First-principles data

Ba4CaCdBi4 [I222, No. 23]; r²SCAN+rVV10; incompressibility 30 GPa
Li2GeWO6 [R3, No. 146]; r2SCAN; incompressibility 98 GPa
ScPdP [F-43m]; r²SCAN+rVV10; incompressibility 131 GPa
V3P3N8 [R-3m, No. 166], no spin; PBE; incompressibility 280 GPa
EuTa2O6 [P4/mmm]; PBE; incompressibility 200 GPa
ScRu2Si2 [I4/mmm, No. 139]; r2SCAN; incompressibility 175 GPa
MoSCl [F-43m, No. 216]; r2SCAN; incompressibility 65 GPa
Zr2SF [P6_3/mmc, No. 194]; PBE; incompressibility 99 GPa